Formula  Space group  Case  Functional  Remark  Mean nearest-neighbour distance [Å]  Geometric slab thickness excluding atomic radii [Å]  Separation of the closest pair of atoms [Å]
TiMn2Ga3  Cmmm  (100) face, 5.7 Å thick film  GGA-PBEsol  doubtful  2.639  4.123  2.617
HfZr4C4  I4/m  (100) surface, 11.1 Å film  r²SCAN  -  2.211  10.25  2.086